Simulation summary

Calculations on a surface Y atom (bonded to 5 O, and to Cl of the adsorbate; 1.2 Å below the adsorbate-free surface's top heavy atom) beside reacted HfCl4 (split into Cl3Hf (on O and Y) and Cl (on Y)) on hydroxylated bixbyite Y2O3(111), with 3.1 bridging OH per nm² (coverage 0.52 per nm²) with HSE06 ΔSCF on r2SCAN+rVV10 geometries (remark: its lab check passed, but had no case like this; its calibration, in a metal, may not carry over; other products may be lower; less sure for a transition metal in a compound) yield a core-level Y 3d5/2 binding energy (from the vacuum level of the adsorbate-free surface, calibrated to one measured line) of 160.17 eV.